DFT results

According to MACE-MPA-0 (machine-learned potential), Nb substituting for Zr in HfZrTi2N4 [Pmmm] (1 in 4) has a substitution energy E_sub of 1.16 eV.
According to DFT (r2SCAN), a La-for-Ba substitution in BaH2 [Pnma, orthorhombic] (1 in 8) has a substitution energy E_sub of 0.65 eV.
According to DFT (PBEsol), a C-for-As substitution (site 5 of 6) in InGa2As3 [P3m1, trigonal] (1 in 18) (remark: doubtful: it includes the strain energy of another functional's geometry) has a substitution energy E_sub of 2.39 eV.
According to DFT (PBE), a C-for-P substitution in Ir2P [Fm-3m, cubic] (1 in 8) has a substitution energy E_sub of 4.09 eV.
According to DFT (PBE), Al substituting for Ge (site 1 of 3) in Ge3Si5 [P1] (1 in 12) has a substitution energy E_sub of 0.63 eV.
According to r2SCAN+rVV10, Ba substituting for Rb in cubic RbCdF3 [Pm-3m] (1 in 8) (remark: doubtful: it includes the strain energy of another functional's geometry) has a substitution energy E_sub of -1.10 eV.
According to PET-OMat-S (machine-learned potential), a Si-for-Al substitution in ZnAl [R-3m, rhombohedral] (1 in 16) has a substitution energy E_sub of 0.64 eV.
At the DFT (PBE) level, an As-for-Si substitution (next to 4 Ir and 6 Si) in CoIr2Si6 [P-3m1, trigonal] (1 in 24) shows a substitution energy E_sub of 0.76 eV.
According to r2SCAN+D3(BJ), a P-for-S substitution (next to 2 Sn and 1 Ta) in TaSnS2Se2 [Pm, monoclinic] (1 in 8) (remark: doubtful: it includes the strain energy of another functional's geometry) has a substitution energy E_sub of 1.63 eV.
According to DFT (PBE), a Te-for-As substitution in Al3PAs2 [Imm2, orthorhombic] (1 in 10) has a substitution energy E_sub of 1.20 eV.
At the WC level, Ga substituting for Ge (site 1 of 2) in SnGe2SiO8 [Cmm2] (1 in 4) (remark: doubtful: it includes the strain energy of another functional's geometry) shows a substitution energy E_sub of 0.59 eV.
At the PET-OMat-S (machine-learned potential) level, a Se-for-Te substitution in Na2Te [Pnma, orthorhombic] (1 in 8) shows a substitution energy E_sub of -0.29 eV.
At the MACE-MPA-0 (machine-learned potential) level, Al substituting for Sn (site 2 of 2) in SnSi2Ge3 [P1] (1 in 4) shows a substitution energy E_sub of -0.18 eV.
According to DFT (r2SCAN), Al substituting for Fe (site 1 of 3) in Fe3O4 [F-43m] (1 in 12) (remark: doubtful: it includes the strain energy of another functional's geometry) has a substitution energy E_sub of -4.04 eV.
According to DFT (PBEsol), Co substituting for Si (site 3 of 7) in GeSi7 [P1] (1 in 28) has a substitution energy E_sub of 1.46 eV.
At the DFT (PBEsol) level, Pb substituting for In in InGaAsBi [R3m] (1 in 7) shows a substitution energy E_sub of 0.87 eV.
At the optB88-vdW level, a Br-for-Te substitution (site 2 of 4) in TaW3Se4Te4 [P3m1, trigonal] (1 in 12) (remark: doubtful: it includes the strain energy of another functional's geometry) shows a substitution energy E_sub of 0.44 eV.
At the AM05 level, Cr substituting for Mn (site 2 of 2) in Ca2Mn3O8 [C2/m] (1 in 6) (remark: doubtful: it includes the strain energy of another functional's geometry) shows a substitution energy E_sub of -0.50 eV.
According to DFT (PBE), Bi substituting for Te (5-fold site) in Cu5ZnS4Te2 [P3m1] (1 in 6) has a substitution energy E_sub of 0.47 eV.
According to PET-OMAD-S (machine-learned potential), Sb substituting for Hf in HfZrS4 [P2/m] (1 in 4) (remark: doubtful: it includes the strain energy of another functional's geometry) has a substitution energy E_sub of 4.51 eV.
According to PBEsol+D3, an O-for-N substitution (site 4 of 8) in ordered Si1.5Ge1.5N4 [Cc, monoclinic] (1 in 16) (remark: doubtful: it includes the strain energy of another functional's geometry) has a substitution energy E_sub of -0.23 eV.
According to DFT (r2SCAN), an Y-for-Ba substitution in Ba2NbRuO6 [Fm-3m, cubic] (1 in 8) (remark: doubtful: it includes the strain energy of another functional's geometry) has a substitution energy E_sub of -0.14 eV.
At the RPBE level, a B-for-Ge substitution in Sn3SiGe2C6 [Cm, monoclinic] (1 in 6) (remark: doubtful: it includes the strain energy of another functional's geometry) shows a substitution energy E_sub of 1.81 eV.
According to DFT (PBEsol), a Cl-for-O substitution in rutile GeO2 [P4_2/mnm, tetragonal] (1 in 16) has a substitution energy E_sub of 4.95 eV.